Calculated properties

| Crystal | Space group | Case | Method | Remark | Result |
|---|---|---|---|---|---|
| InGaZnO<sub>4</sub> | P2/m | pair made of a native O interstitial and Mg on the Zn site, Ga and Zn ordered in rows, charge +2 | r2SCAN | such values missed their lab check | initial-state shift in O 1s core-electron binding energy (ΔCEBE) from its perfect-crystal value, for a single atom 1.2 Å from the defect center 5.48 eV; initial-state O 1s core-level binding-energy shift relative to the perfect crystal (single atom 1.3 Å from the defect center, lower value of the 2 inequivalent sites at that distance) 3.17 eV; initial-state O 1s core-level binding energy shift relative to the pristine crystal for an atom 1.3 Å from the defect center (higher value of 2 inequivalent site types at that distance) 3.51 eV; initial-state shift in O 1s core-electron binding energy (ΔCEBE) from its perfect-crystal value, for a single atom 2.3 Å from the defect center 0.36 eV; initial-state shift in O 1s core-electron binding energy (ΔCEBE) from its perfect-crystal value, for a single atom 2.7 Å from the defect center 0.34 eV; initial-state shift in O 1s core-electron binding energy (ΔCEBE) from its perfect-crystal value, for a single atom 2.9 Å from the defect center 0.98 eV |
| amorphous InGaZnO_x (In/Ga/Zn molar ratio 2/1/1) | - | O atom (bonded to 2 In and 1 Zn at 1.90 to 2.05 Å), defect-free, quenched sample 2 | HSE06 on r²SCAN geometries | such values missed their lab check; a learned potential made the glass | ¹⁷O quadrupolar coupling constant C_Q 4.41 MHz |
| Al6Re | Cmcm | Al vacancy | r2SCAN | not checked against measurements | saddle-point volume minus initial-state volume for a jump along c 1.5 Å^3; attempt frequency ν* along the c axis (Vineyard) 12 THz; absolute value of the imaginary vibrational frequency at the transition state for the jump along the c axis 4.2 THz |
| clean (110) facet of W | - | Mo(CO)6 adsorbed on a full inhibitor layer of isopropanol (bound by iPrOH → C3H7O* + ½ H2; 4.0 per nm²), 1.48 nm² cell | transition-state theory on optB88-vdW//r²SCAN+rVV10 | not checked against measurements; it binds more strongly between the inhibitors; with estimated vibrations | 150 °C rate constant for desorption as the intact molecule, as log10(k/s⁻¹) 10.7; 250 °C rate constant for desorption as the intact molecule, as log10(k/s⁻¹) 11.8; 350 °C rate constant for desorption as the intact molecule, as log10(k/s⁻¹) 12.6 |
| CHCHCHCHCCCHCH on the Si-terminated IrSi(011) surface (axes b < a < c) | - | - | rev-vdW-DF2 | - | nearest surface Si distance from adsorbate C 1.86 Å; nearest surface Ir distance from adsorbate C 2.15 Å; r<sub>max</sub>(C–C), adsorbate-internal bonds 1.50 Å |
| Si(100)-(2×1), with one Cl on each dimer atom | - | one impact of a neutral 5 eV H atom, incident along the normal, on a line that passes 1.91 Å from Si 1.2 Å below the top and 0.14 Å from Si 2.5 Å below the top, slab at 0 K, depths below the host's highest atom, negative above it | r²SCAN molecular dynamics | one trajectory, not a mean | net potential-energy increase ΔE<sub>p</sub> after 12.4 fs -0.42 eV; net potential-energy increase ΔE<sub>p</sub> after 14.3 fs -0.22 eV; net potential-energy increase ΔE<sub>p</sub> after 16.7 fs 4.77 eV; net potential-energy increase ΔE<sub>p</sub> after 20.1 fs -0.49 eV; net potential-energy increase ΔE<sub>p</sub> after 26.5 fs 0.29 eV; net potential-energy increase ΔE<sub>p</sub> after 33.4 fs 0.79 eV |
| atomic I adlayer on Co/Si-terminated CoSi<sub>2</sub>(110) | - | 1.21 nm² cell | harmonic free energies on optB88-vdW//rev-vdW-DF2 | not checked against measurements; rough, and ignores reactions | θ<sub>eq</sub> at 400 °C and 10 Pa I2 5.8 per nm² |
| chlorinated monoclinic HfO2(-111), with 2.3 terminal Cl and 6.9 bridging Cl per nm² | - | etch step *HfCl2 + HCl(g) → *HfCl2-Cl + H (on 1 O) (HCl splitting its H-Cl bond), at a site where one Hf atom starts bonded to O at 1.98, O at 2.03, O at 2.06, O at 2.17, O at 2.31, Cl at 2.42, Cl at 2.73 Å, 1.31 nm² cell | RPBE//r²SCAN+rVV10 | not checked against measurements; includes the strain of a crowded layer | energy of adsorption before the reaction step (negative if bound) 0.04 eV; product energy with respect to the separated reactants 2.89 eV |
| AlCl3 on the bare (110) surface of rutile SnO2 | - | associative (non-dissociative) adsorption at 0.78 nm⁻² | rev-vdW-DF2//r²SCAN+rVV10 | not checked against measurements; partly dissociated, with a bond stretched by over 18%; depends on the slab's thickness | adsorption energy referenced to half a gas-phase Al<sub>2</sub>Cl<sub>6</sub> molecule -2.32 eV |
| free-standing (001) slab of monoclinic (P21/c) ZrO<sub>2</sub> with 2 cation layers | - | in-plane lattice relaxed, with areas as cut, bare | r²SCAN+rVV10 | not checked against measurements; the film left that phase as it relaxed, and what it became depends on the search | average surface M–O_2c bond length 1.96 Å; average Bader charge of surface O_2c -1.22 e; average surface M–O_4c bond length 2.23 Å; average Bader charge of surface O_4c -1.38 e |
| the gas-phase dissociative electron attachment e⁻ + IrOF4 → IrOF3⁻ + F | - | - | CCSD(T)//ωB97X-D3(BJ) | not checked against measurements; some of this molecule's thresholds have a large triples correction; a ground state's spin is unsure | thermodynamic threshold energy at 0 K -1.59 eV |
| wurtzite GaN with Mg on 12.5% of the cation sites and Zr on 12.5% of the cation sites | - | stress-free, one quasi-random Ga36Mg6Zr6N48 cell | LDA | the same calculation in r2SCAN+rVV10 missed its lab check | electronic dielectric constant in the basal plane 6.05; ε<sub>∞</sub> parallel to c 6.30 |
| OH-functionalized amorphous SiO<sub>2</sub> at 4.1 OH/nm² | - | etch step (*O)Si(OH)3 + H3PO4(g) → *OH + Si(OH)3(OPO(OH)2)(g) (H3PO4 breaking the last Si-O back bond; once the site has reacted with 2 H2O), at the Si that starts bonded to O at 1.61, O at 1.61, O at 1.63 and O at 1.65 Å, whose 1.63 Å bond breaks, 1.45 nm² cell | HSE06-D3(BJ)//r²SCAN+rVV10 | not checked against measurements; one patch of a glass that a learned potential made; one site of one small amorphous model; the surface is metastable, as it has a lower form | energy change on adsorption of the intact reactant (negative if bound) -1.60 eV; reaction energy from separated reactants to separated products 0.47 eV; E(adsorbed products) − E(separated reactants) -0.79 eV; E<sub>des</sub> of the gaseous product 1.25 eV |
| a-Si<sub>3</sub>N<sub>4</sub> with 4.3 NH<sub>2</sub>/nm² and 4.3 NH/nm² | - | reaction Ru(tmm)(CO)3 → Ru(tmm)(CO)2* + CO (Ru(tmm)(CO)3 = tricarbonyl(trimethylenemethane)ruthenium) at a full inhibitor layer of benzenethiol (bound by PhSH + NH2* → C6H5S* + NH3; 3.4 per nm²), 1.16 nm² cell, gas at 10 Pa | transition-state theory on r²SCAN+rVV10 | not checked against measurements; a higher saddle may lie on the way; from a constrained structure, not a true saddle; its edge-sharing tetrahedra may be unusually reactive; one patch of a glass that a learned potential made; the slab has a lower form; with estimated vibrations | log₁₀ of the net reaction rate per surface site (s⁻¹) at 150 °C, side reactions ignored -31.8; log₁₀ of the net reaction rate per surface site (s⁻¹) at 250 °C, side reactions ignored -25.8; log₁₀ of the net reaction rate per surface site (s⁻¹) at 350 °C, side reactions ignored -21.6 |
| pair of neutral Cd and Ba atoms in vacuum | - | lowest electronic state found, spin-unrestricted | scalar-relativistic r²SCAN | - | mean-square total spin ⟨S²⟩ at a distance of 0.8 Å 6.01; mean-square total spin ⟨S²⟩ at a distance of 0.9 Å 2.02; mean-square total spin ⟨S²⟩ at a distance of 1 Å 2.02; mean-square total spin ⟨S²⟩ at a distance of 1.1 Å 2.03; mean-square total spin ⟨S²⟩ at a distance of 1.2 Å 2.02; mean-square total spin ⟨S²⟩ at a distance of 1.3 Å 2.02 |
| 2H-phase WSe<sub>2</sub> (P63/mmc) with 12.5% substitution of Ta for W (dopant density 2.0×10²¹ cm⁻³) | - | bulk layered crystal, periodic array of neutral dopants, at the undoped r2SCAN+rVV10 lattice, no spin-orbit coupling | HSE06 on r²SCAN+rVV10 geometries | this method missed its lab check; the sampled k-points may miss some valleys | hole optical effective mass (undoped host, same hole concentration, jellium background) 0.798 m_0; bare plasma energy of the undoped host with the same number of holes in jellium 1.87 eV |